## one H atom on free-standing graphene with a 21.8° tilt boundary of pentagons and heptagons
transition-state theory on RPBE-D3(0) on r2SCAN+rVV10 geometries results
remark: not checked against measurements; bonds of the sheet break open; the atom probably desorbs more easily than it passes; rough, by a factor of ten or more; no tunnelling
log10 k (k in s⁻¹) for crossing the sheet's penetration barrier at 25 °C, starting from the landing site: -34.9
log10 k (k in s⁻¹) for crossing the sheet's penetration barrier at 400 °C, starting from the landing site: -8.0

## one O2 molecule on suspended single-layer hexagonal BN containing a triangular four-atom vacancy, one N and its three neighbours removed, with 6 edge atoms each passivated by a single H
transition-state theory on RPBE-D3(0) on r2SCAN+rVV10 geometries results
remark: not checked against measurements; rough, by a factor of ten or more; no tunnelling
base-10 logarithm of the membrane-crossing rate per opening in s⁻¹ from the gas phase at 1 bar and 25 °C: -12.1
base-10 logarithm of the membrane-crossing rate per opening in s⁻¹ from the gas phase at 1 bar and 400 °C: -2.5

## one Br atom on free-standing graphene with a 21.8° tilt boundary of pentagons and heptagons
transition-state theory on rev-vdW-DF2 on r2SCAN+rVV10 geometries results
remark: not checked against measurements; bonds of the sheet break open; a lower site may be missing; the atom probably desorbs more easily than it passes; rough, by a factor of ten or more; no tunnelling
log10 k (k in s⁻¹) for crossing the sheet's penetration barrier at 25 °C, starting from the landing site: -160.1
log10 k (k in s⁻¹) for crossing the sheet's penetration barrier at 400 °C, starting from the landing site: -65.0

## single O atom on free-standing 1H-MoS2 (monolayer), two S vacancies, one per face, at the shortest possible distance
transition-state theory on HSE06-D3(BJ) on r2SCAN+rVV10 geometries results
remark: not checked against measurements; bonds of the sheet break open; only between two bound sites, not for getting free; assumes that the spin changes freely; leaving the opening costs more; rough, by a factor of ten or more; no tunnelling
log10 k (k in s⁻¹) for crossing the sheet's penetration barrier at 25 °C, starting from the landing site: -3.4
log10 k (k in s⁻¹) for crossing the sheet's penetration barrier at 400 °C, starting from the landing site: 5.8

## one Si atom on free-standing monolayer 1H-MoS2 with two S vacancies, one in each face and as close as they can be
transition-state theory on r2SCAN+rVV10 results
remark: not checked against measurements; bonds of the sheet break open; only between two bound sites, not for getting free; assumes that the spin changes freely; rough, by a factor of ten or more; no tunnelling
log10 k (k in s⁻¹) for crossing the sheet's penetration barrier at 25 °C, starting from the landing site: -29.0
log10 of the frequency factor in s⁻¹ for through-sheet crossing from the as-landed state at 25 °C: 12.9
log10 k (k in s⁻¹) for crossing the sheet's penetration barrier at 400 °C, starting from the landing site: -5.7
log10 of the frequency factor in s⁻¹ for through-sheet crossing from the as-landed state at 400 °C: 12.9

## individual Se atom on a defect-free, free-standing trigonal prismatic (1H) MoS2 monolayer
transition-state theory on RPBE-D3(0) on r2SCAN+rVV10 geometries results
remark: not checked against measurements; bonds of the sheet break open; the guest pulls one of the sheet's atoms from its place; the atom probably desorbs more easily than it passes; rough, by a factor of ten or more; no tunnelling
log10 k (k in s⁻¹) for crossing the sheet's penetration barrier at 25 °C, starting from the landing site: -101.5
log10 k (k in s⁻¹) for crossing the sheet's penetration barrier at 400 °C, starting from the landing site: -38.6

## one O atom on free-standing graphene with a four-atom hole (one C and its three neighbours) whose 6 rim atoms each carry one H
transition-state theory on HSE06-D3(BJ) on r2SCAN+rVV10 geometries results
remark: not checked against measurements; only between two bound sites, not for getting free; rough, by a factor of ten or more; no tunnelling
log10 k (k in s⁻¹) for crossing the sheet's penetration barrier at 25 °C, starting from the landing site: -38.6
log10 k (k in s⁻¹) for crossing the sheet's penetration barrier at 400 °C, starting from the landing site: -9.6

## one Cl atom on free-standing monolayer h-BN with a single N vacancy, the relaxed defect's two sides differ, and one is called the upper
transition-state theory on RPBE-D3(0) on r2SCAN+rVV10 geometries results
remark: not checked against measurements; the atom probably desorbs more easily than it passes; assumes that the spin changes freely; rough, by a factor of ten or more; no tunnelling
log10 of the escape rate through the sheet in s⁻¹ from where it lands coming from above, T = 25 °C: -83.1
log10 of the escape rate through the sheet in s⁻¹ from where it lands coming from above, T = 400 °C: -30.1

## single Br atom on free-standing 1H-WSe2 (monolayer), two Se vacancies, one per face, at the shortest possible distance
transition-state theory on HSE06-D3(BJ) on r2SCAN+rVV10 geometries results
remark: not checked against measurements; bonds of the sheet break open; new bonds form within the sheet; an electronic state is unsure; the atom probably desorbs more easily than it passes; rough, by a factor of ten or more; no tunnelling
log10 k (k in s⁻¹) for crossing the sheet's penetration barrier at 25 °C, starting from the landing site: -36.3
log10 k (k in s⁻¹) for crossing the sheet's penetration barrier at 400 °C, starting from the landing site: -9.1

## one Si atom on ML h-BN (freestanding, no defects)
transition-state theory on r2SCAN+rVV10 results
remark: not checked against measurements; bonds of the sheet break open; the atom probably desorbs more easily than it passes; assumes that the spin changes freely; rough, by a factor of ten or more; no tunnelling
log10 k (k in s⁻¹) for crossing the sheet's penetration barrier at 25 °C, starting from the landing site: -81.5
log10 of the frequency factor in s⁻¹ for through-sheet crossing from the as-landed state at 25 °C: 11.0
log10 k (k in s⁻¹) for crossing the sheet's penetration barrier at 400 °C, starting from the landing site: -29.8
log10 of the frequency factor in s⁻¹ for through-sheet crossing from the as-landed state at 400 °C: 11.2